First-principles data

Compound  Space group  Case  Method  Remark  Energy barrier for N2 dissociation from the molecularly adsorbed state (r²SCAN) [eV]  Adsorption energy ΔE_ads of N2 dissociated into neighboring fragments, calculated with r2SCAN [eV]
Re2Fe  I4/mmm  (103) surface  r2SCAN meta-GGA  on (103), next to Fe and Re  0.60  -3.25